Simulation summary

crystal	space group	system	method	average outward displacement of the defect's nearest neighbors [Å]	maximum atomic displacement in the host lattice [Å]
Ge5Si2C	Pm, no. 6	neutral germanium on the carbon site (GeC), 32-atom cell	r2SCAN	0.324	0.399
IrPt2CuAl8	C222, no. 21	neutral aluminum vacancy (VAl) (next to 11 Al, 1 Cu, 1 Ir and 2 Pt), 36-atom cell	r2SCAN	-0.030	0.569